DFT results

| formula | space group | theory | result |
|---|---|---|---|
| Ni2TaAl | Fm-3m | r2SCAN | DOS at the Fermi level 0.51 per eV per atom |
| Ta3RuRh2 | P4/mmm, #123 | r2SCAN | reflectivity at 450 nm 55 %; reflectivity at 550 nm 54 %; reflectivity at 633 nm 53 %; reflectivity at 650 nm 52 % |
| K2CaThSe4 | P2/m | HSE06 | calculated smallest direct gap 2.77 eV; calculated fundamental gap including spin–orbit effects 2.66 eV; calculated minimum vertical band gap in the presence of SOC 2.66 eV |
| Sc7Ru2Se2 | Imm2, #44 | r2SCAN | average volume per atom 20.2 A^3/atom |